Simulation summary

When Ta3Hf2N5 (Amm2) is calculated with MACE-MPA-0 (machine-learned potential), the volume is 11 A^3/atom.